Calculated properties

Pd5S [I4/m, #87]; r2SCAN; shear modulus: 20 GPa; Young's modulus: 58 GPa
takedaite (Ca3(BO3)2); r2SCAN; shear modulus: 39 GPa; Young's modulus: 103 GPa
Hf2AlN MAX phase; r2SCAN; shear modulus: 120 GPa; Young's modulus: 290 GPa
Sr5Bi3O [I4/mcm, #140]; r2SCAN+rVV10; shear modulus: 26 GPa; Young's modulus: 62 GPa
La2TiVO6 [P2_1/c, #14]; r2SCAN; shear modulus: 84 GPa; Young's modulus: 218 GPa
HfWNi6 [P6_3/mmc, #194]; r2SCAN; shear modulus: 86.3 GPa; Young's modulus: 230 GPa
Ta3Zn [P4/nmm, #129]; r2SCAN; shear modulus: 35 GPa; Young's modulus: 98 GPa
LaCdAsSe [Pmmn, #59]; r2SCAN+rVV10; shear modulus: 30 GPa; Young's modulus: 78 GPa
Sc5Ta2N8 [Cmcm, #63]; r2SCAN; shear modulus: 148 GPa; Young's modulus: 366 GPa
Ba2Ac2GeSe2S [Pmma, #51]; r2SCAN+rVV10; shear modulus: 30 GPa; Young's modulus: 75 GPa
PdSiSe3 [Pnnm, #58]; r2SCAN+rVV10; shear modulus: 17 GPa; Young's modulus: 45 GPa
Fe8Co2Si [C2/m, #12]; r2SCAN; shear modulus: 82 GPa; Young's modulus: 214 GPa